Simulation summary

## CaFeO4 (calcium ferrate(VI)) in I41/amd
r2SCAN+U results
modulus of rigidity: 28 GPa
elastic modulus: 74 GPa

## B9C2N9 in P1
r2SCAN+rVV10 results
modulus of rigidity: 103 GPa
elastic modulus: 251 GPa

## LiCa7Fe8Te8O48 in P1
r2SCAN+U results
modulus of rigidity: 45 GPa
elastic modulus: 117 GPa

## RePt3 in R-3m
r2SCAN+rVV10 results
modulus of rigidity: 106 GPa
elastic modulus: 285 GPa

## SrSmMnO4 in I4mm
r2SCAN+U results
modulus of rigidity: 76 GPa
elastic modulus: 196 GPa

## GaCl2F in Immm
r2SCAN meta-GGA results
modulus of rigidity: 18 GPa
elastic modulus: 44 GPa

## Mg3NiO4 in Cmmm
r2SCAN+U results
modulus of rigidity: 129 GPa
elastic modulus: 311 GPa

## Fe3GaGe2 in P6/mmm
r2SCAN meta-GGA results
modulus of rigidity: 78 GPa
elastic modulus: 194 GPa

## Rb4MgBr6 in R-3c
r2SCAN+rVV10 results
modulus of rigidity: 10 GPa
elastic modulus: 25 GPa

## Ti4PtAuC3 in P21/m
r2SCAN meta-GGA results
modulus of rigidity: 102 GPa
elastic modulus: 262 GPa

## PrNiRhAs2 in P4/nmm
r2SCAN meta-GGA results
modulus of rigidity: 62 GPa
elastic modulus: 162 GPa

## Ba3SnS5 in Pnma
r2SCAN meta-GGA results
modulus of rigidity: 14 GPa
elastic modulus: 38 GPa